Computed values

r2SCAN meta-GGA gives Ni_{i} (q = 0) in triclinic NiSe2V2O10 (space group #2) (30-atom host supercell, chemical potentials taken from the elemental phases) an energy of formation of 0.39 eV.